Simulation summary

* Sr2La2MgTi3O12 (P1): HSE D_calc 5.63 g/cc, decomposition energy ΔEd (compound minus competing phases) 18 meV atom⁻¹
* SiSe (Cmc21): HSE06+D3 average isotopically pure lattice thermal conductivity at 300 K (BTE, HSE06) 11.52 W m-1 K-1, κL enhancement of the isotopically pure crystal over natural abundance at 300 K in HSE06 3.83 %
* orthorhombic ordered Sn0.75Si0.25O2 (Immm, no. 71): r²SCAN incompressibility 220 GPa
* monoclinic Hf6C5 (C2/m, no. 12): r²SCAN minimum over directions of the r2SCAN phonon-limited resistivity ρ at 300 K 14.78 μΩ-cm, ρ_max/ρ_min over crystal directions in r2SCAN 1.44, ρph(77 K) from Ziman's formula with r2SCAN 1.58 μΩ-cm, r2SCAN relative temperature coefficient of the electron-phonon resistivity, d(ln ρ)/dT, at 300 K 0.482 % per K, Drude relaxation time at 300 K (r2SCAN) 19.4 fs, Drude plasma frequency calculated with r2SCAN 3.83 eV
* CuAl2AsSe2 (I-4m2): r²SCAN κ_lat along the a axis at 300 K from the phonon Boltzmann equation in r2SCAN 9.89 W m-1 K-1, phonon thermal conductivity along b at 300 K from r²SCAN Boltzmann transport calculations 9.89 W m-1 K-1, phonon thermal conductivity along the c axis at 300 K from r2SCAN Boltzmann transport calculations 4.77 W m-1 K-1, phonon mean free path at 50% cumulative lattice thermal conductivity at 300 K (BTE, r2SCAN) 85.5 nm, r2SCAN-BTE orientationally averaged lattice thermal conductivity at 300 K in the isotopically pure limit 8.29 W m-1 K-1, relative weight of four-phonon processes in the scattering of heat-conducting phonons at 300 K (r2SCAN Boltzmann transport) 16.8 %
* tetragonal Co2HoSi2 (I4/mmm, no. 139): r2SCAN+rVV10 incompressibility 166 GPa
* tetragonal GaCd2CuTe4 (I-4, no. 82): r2SCAN, of the electrons alone, at long wavelengths optical birefringence 0.023, n 3.065
* monoclinic BaTe4O9 (C2/c, no. 15): r²SCAN D_calc 5.48 g/cc, decomposition energy ΔEd (compound minus competing phases) -1 meV atom⁻¹, atomization energy per atom 4.07 eV atom⁻¹
* (331)-oriented cubic Al2Th surface (Fd-3m, no. 227): r²SCAN surface energy 1.34 J/m2
* (01-15)-oriented rhombohedral ZrSc4O surface (R-3m, no. 166): r²SCAN surface energy 1.32 J/m2
* (102)-oriented melilite-type MgBa2Ge2O7 surface: r²SCAN surface energy 0.96 J/m2
* Cd5Se4S (R3m): r2SCAN+rVV10 total magnetic moment per atom 0.00 μB/atom
* (100)-oriented tetragonal Al2MgTe4 surface (I-4, no. 82): r²SCAN surface energy 0.45 J/m2
* hexagonal InPdCa (P-62m, no. 189): r²SCAN rigidity modulus 23 GPa, Young modulus 62 GPa
* Tl2BeSnTe4 (I-42m), (310) surface: r2SCAN+rVV10 surface energy 0.39 J/m2
* orthorhombic AuGe4 (Ccce, no. 68), gap: HSE06, wavelength: 193, period: 100, width: 30, height: 150: an index that was given by hand (remark: with an index that was given by hand) wire-grid ER (193 nm) 11.3 dB, TM transmittance of the wire grid at 193 nm 28 %, film RI at 193 nm 0.95, extinction coefficient κ of the film at a wavelength of 193 nm 2.09